BN [F-43m], C on B's site next to a vacancy of B, in its lowest form at each charge; HSE06 (remark: not checked against measurements); ΔE^f (q = 0, hydrostatic, ΔV/V0 = -1.5%) -16 meV; ΔE^f (q = 0, hydrostatic, ΔV/V0 = +1.5%) 5 meV; ΔEf at -2% biaxial strain in the (001) plane, lowest-energy defect orientation, q = 0 -133 meV; ΔEf at +2% biaxial strain in the (001) plane, lowest-energy defect orientation, q = 0 -97 meV; ΔE_form (-1% strain, uniaxial stress ∥ [110], q = 0, most stable orientation) -51 meV; ΔE_form (+1% strain, uniaxial stress ∥ [110], q = 0, most stable orientation) -57 meV
anatase TiO₂, cobalt substitutional on titanium (Co_Ti), global-minimum configuration found for each charge state; HSE06 (remark: the supercell may bias an open shell's anisotropy; not checked against measurements); ΔEf (q = -1, EF = E_VBM) at a hydrostatic volume change ΔV/V0 = -1.5% 11 meV; change in defect formation energy at -2% biaxial strain in the (001) plane for charge state -1, with the Fermi level at the VBM 113 meV; formation enthalpy change of the defect in charge state -1 with uniaxial loading along [100] to -1% strain, preferred orientation, Fermi energy at the valence-band edge 8 meV
cubic GaP, vacancy-hydrogen pair (V_P–Hᵢ), global-minimum configuration found for each charge state; HSE06 (remark: not checked against measurements); ΔEf (q = +2, EF = E_VBM) at a hydrostatic volume change ΔV/V0 = -1.5% 85 meV; ΔEf (q = +2, EF = E_VBM) at a hydrostatic volume change ΔV/V0 = +1.5% -93 meV; strain-induced change in formation energy of the defect in charge state +2 with the Fermi level at the valence band maximum, most favourable orientation, (001) biaxial strain of -2% 247 meV; strain-induced change in formation energy of the defect in charge state +2 with the Fermi level at the valence band maximum, most favourable orientation, (001) biaxial strain of +2% 98 meV; formation enthalpy change of the defect in charge state +2 with uniaxial loading along [110] to -1% strain, preferred orientation, Fermi energy at the valence-band edge 141 meV; formation enthalpy change of the defect in charge state +2 with uniaxial loading along [110] to +1% strain, preferred orientation, Fermi energy at the valence-band edge 24 meV
monoclinic HfO₂ [P2₁/c, No. 14], cobalt in an interstitial position (Coᵢ), global-minimum configuration found for each charge state; HSE06 (remark: the supercell may bias an open shell's anisotropy; not checked against measurements); ΔEf (q = +2, EF = E_VBM) at a hydrostatic volume change ΔV/V0 = -1.5% 99 meV; ΔEf (q = +2, EF = E_VBM) at a hydrostatic volume change ΔV/V0 = +1.5% -122 meV; change in defect formation energy at -2% biaxial strain in the (001) plane for charge state +2, with the Fermi level at the VBM 158 meV; change in defect formation energy at +2% biaxial strain in the (001) plane for charge state +2, with the Fermi level at the VBM -222 meV; formation energy relative to the unstrained crystal at -1% strain under [100] uniaxial stress, charge +2, Fermi energy at the valence band edge 18 meV; formation energy relative to the unstrained crystal at +1% strain under [100] uniaxial stress, charge +2, Fermi energy at the valence band edge -25 meV
hexagonal La₂O₃, tin substitutional on lanthanum (Sn_La), global-minimum configuration found for each charge state; HSE06 (remark: not checked against measurements); ΔEf (q = +1, EF = E_VBM) at a hydrostatic volume change ΔV/V0 = -1.5% -18 meV; ΔEf (q = +1, EF = E_VBM) at a hydrostatic volume change ΔV/V0 = +1.5% 2 meV; change in defect formation energy at -2% biaxial strain in the (001) plane for charge state +1, with the Fermi level at the VBM -274 meV; change in defect formation energy at +2% biaxial strain in the (001) plane for charge state +1, with the Fermi level at the VBM 259 meV; formation enthalpy change of the defect in charge state +1 with uniaxial loading along [100] to -1% strain, preferred orientation, Fermi energy at the valence-band edge 1 meV; formation enthalpy change of the defect in charge state +1 with uniaxial loading along [100] to +1% strain, preferred orientation, Fermi energy at the valence-band edge 24 meV
rock-salt ZrN [Fm-3m, No. 225], chromium substitutional on zirconium (Cr_Zr); PBEsol (remark: not checked against measurements); ΔEf at a hydrostatic volume change ΔV/V0 = -1.5% -143 meV; ΔEf at a hydrostatic volume change ΔV/V0 = +1.5% 133 meV; strain-induced change in formation energy, (001) biaxial strain of -2% -352 meV; strain-induced shift in formation energy, uniaxial stress along [100], ε = -1% -69 meV; strain-induced shift in formation energy, uniaxial stress along [100], ε = +1% 56 meV
delta-TiN, iron substitutional on titanium (Fe_Ti); PBEsol (remark: not checked against measurements); ΔEf at a hydrostatic volume change ΔV/V0 = -1.5% -18 meV; ΔEf at a hydrostatic volume change ΔV/V0 = +1.5% 15 meV; strain-induced change in formation energy, (001) biaxial strain of -2% -62 meV; strain-induced change in formation energy, (001) biaxial strain of +2% 11 meV; strain-induced shift in formation energy, uniaxial stress along [100], ε = -1% -10 meV; strain-induced shift in formation energy, uniaxial stress along [100], ε = +1% 4 meV
θ-Al₂Cu, aluminum vacancy (V_Al); PBEsol (remark: not checked against measurements); ΔEf at a hydrostatic volume change ΔV/V0 = -1.5% -51 meV; ΔEf at a hydrostatic volume change ΔV/V0 = +1.5% 44 meV; strain-induced change in formation energy, (001) biaxial strain of -2% -50 meV; strain-induced change in formation energy, (001) biaxial strain of +2% -31 meV; strain-induced shift in formation energy, uniaxial stress along [100], ε = -1% -6 meV; strain-induced shift in formation energy, uniaxial stress along [100], ε = +1% -2 meV
beta-Ga2O3 [C2/m], interstitial O next to interstitial O, in its lowest form at each charge; HSE06 (remark: not checked against measurements); ΔE^f (q = 0, hydrostatic, ΔV/V0 = -1.5%) 310 meV; ΔE^f (q = 0, hydrostatic, ΔV/V0 = +1.5%) -307 meV; change in defect formation energy at -2% biaxial strain in the (001) plane for charge state 0 113 meV; change in defect formation energy at +2% biaxial strain in the (001) plane for charge state 0 -100 meV; ΔEf (q = 0) at -1% strain under uniaxial stress along [100] -50 meV; ΔEf (q = 0) at +1% strain under uniaxial stress along [100] 46 meV
θ-Al₂O₃ [C2/m, No. 12], aluminum vacancy (V_Al), global-minimum configuration found for each charge state; HSE06 (remark: the supercell may bias an open shell's anisotropy; not checked against measurements); ΔEf (q = -2, EF = E_VBM) at a hydrostatic volume change ΔV/V0 = -1.5% -37 meV; ΔEf (q = -2, EF = E_VBM) at a hydrostatic volume change ΔV/V0 = +1.5% 20 meV; change in defect formation energy at -2% biaxial strain in the (001) plane for charge state -2, with the Fermi level at the VBM -454 meV; change in defect formation energy at +2% biaxial strain in the (001) plane for charge state -2, with the Fermi level at the VBM 346 meV; formation energy relative to the unstrained crystal at -1% strain under [100] uniaxial stress, charge -2, Fermi energy at the valence band edge 42 meV; formation energy relative to the unstrained crystal at +1% strain under [100] uniaxial stress, charge -2, Fermi energy at the valence band edge -46 meV
wurtzite AlN [P63mc], Os on Al's site, in its lowest form at each charge; HSE06 (remark: not checked against measurements); ΔEf (q = +1, EF = E_VBM) at a hydrostatic volume change ΔV/V0 = -1.5% 72 meV; ΔEf (q = +1, EF = E_VBM) at a hydrostatic volume change ΔV/V0 = +1.5% -69 meV; change in defect formation energy at -2% biaxial strain in the (001) plane for charge state +1, with the Fermi level at the VBM 139 meV; change in defect formation energy at +2% biaxial strain in the (001) plane for charge state +1, with the Fermi level at the VBM -104 meV; formation enthalpy change of the defect in charge state +1 with uniaxial loading along [100] to -1% strain, preferred orientation, Fermi energy at the valence-band edge 17 meV; formation enthalpy change of the defect in charge state +1 with uniaxial loading along [100] to +1% strain, preferred orientation, Fermi energy at the valence-band edge -19 meV
diamond cubic Si [Fd-3m], In on Si's site, in its lowest form at each charge; HSE06; ΔEf (q = -1, EF = E_VBM) at a hydrostatic volume change ΔV/V0 = -1.5% 107 meV; ΔEf (q = -1, EF = E_VBM) at a hydrostatic volume change ΔV/V0 = +1.5% -106 meV; strain-induced change in formation energy of the defect in charge state -1 with the Fermi level at the valence band maximum, most favourable orientation, (001) biaxial strain of -2% 79 meV; strain-induced change in formation energy of the defect in charge state -1 with the Fermi level at the valence band maximum, most favourable orientation, (001) biaxial strain of +2% -351 meV; formation enthalpy change of the defect in charge state -1 with uniaxial loading along [110] to -1% strain, preferred orientation, Fermi energy at the valence-band edge -33 meV; formation enthalpy change of the defect in charge state -1 with uniaxial loading along [110] to +1% strain, preferred orientation, Fermi energy at the valence-band edge -82 meV
alpha-quartz SiO2 [P3221], C on O's site, in its lowest form at each charge; HSE06 (remark: the supercell may bias an open shell's anisotropy; not checked against measurements); ΔEf (q = -1, EF = E_VBM) at a hydrostatic volume change ΔV/V0 = -1.5% 29 meV; ΔEf (q = -1, EF = E_VBM) at a hydrostatic volume change ΔV/V0 = +1.5% -31 meV; change in defect formation energy at -2% biaxial strain in the (001) plane for charge state -1, with the Fermi level at the VBM 90 meV; change in defect formation energy at +2% biaxial strain in the (001) plane for charge state -1, with the Fermi level at the VBM -107 meV; formation enthalpy change of the defect in charge state -1 with uniaxial loading along [100] to -1% strain, preferred orientation, Fermi energy at the valence-band edge 8 meV; formation enthalpy change of the defect in charge state -1 with uniaxial loading along [100] to +1% strain, preferred orientation, Fermi energy at the valence-band edge -52 meV
β-SiC, carbon vacancy (V_C), global-minimum configuration found for each charge state; HSE06 (remark: not checked against measurements); ΔEf (q = +2, EF = E_VBM) at a hydrostatic volume change ΔV/V0 = -1.5% -15 meV; ΔEf (q = +2, EF = E_VBM) at a hydrostatic volume change ΔV/V0 = +1.5% 5 meV; strain-induced change in formation energy of the defect in charge state +2 with the Fermi level at the valence band maximum, most favourable orientation, (001) biaxial strain of -2% 105 meV; strain-induced change in formation energy of the defect in charge state +2 with the Fermi level at the valence band maximum, most favourable orientation, (001) biaxial strain of +2% 274 meV; formation enthalpy change of the defect in charge state +2 with uniaxial loading along [110] to -1% strain, preferred orientation, Fermi energy at the valence-band edge 126 meV; formation enthalpy change of the defect in charge state +2 with uniaxial loading along [110] to +1% strain, preferred orientation, Fermi energy at the valence-band edge 77 meV
MgO [Fm-3m], vacancy of O, in its lowest form at each charge; HSE06 (remark: the supercell may bias an open shell's anisotropy; not checked against measurements); ΔEf (q = +1, EF = E_VBM) at a hydrostatic volume change ΔV/V0 = -1.5% 38 meV; ΔEf (q = +1, EF = E_VBM) at a hydrostatic volume change ΔV/V0 = +1.5% -41 meV; change in defect formation energy at -2% biaxial strain in the (001) plane for charge state +1, with the Fermi level at the VBM 110 meV; change in defect formation energy at +2% biaxial strain in the (001) plane for charge state +1, with the Fermi level at the VBM -54 meV; formation energy relative to the unstrained crystal at -1% strain under [110] uniaxial stress, charge +1, Fermi energy at the valence band edge 48 meV; formation energy relative to the unstrained crystal at +1% strain under [110] uniaxial stress, charge +1, Fermi energy at the valence band edge 26 meV
beta-Si₃N₄ [P6₃/m, No. 176], scandium substitutional on silicon (Sc_Si), global-minimum configuration found for each charge state; HSE06 (remark: not checked against measurements); ΔEf (q = -1, EF = E_VBM) at a hydrostatic volume change ΔV/V0 = -1.5% 291 meV; ΔEf (q = -1, EF = E_VBM) at a hydrostatic volume change ΔV/V0 = +1.5% -289 meV; change in defect formation energy at -2% biaxial strain in the (001) plane for charge state -1, with the Fermi level at the VBM 445 meV; change in defect formation energy at +2% biaxial strain in the (001) plane for charge state -1, with the Fermi level at the VBM -523 meV; formation enthalpy change of the defect in charge state -1 with uniaxial loading along [100] to -1% strain, preferred orientation, Fermi energy at the valence-band edge 26 meV; formation enthalpy change of the defect in charge state -1 with uniaxial loading along [100] to +1% strain, preferred orientation, Fermi energy at the valence-band edge -128 meV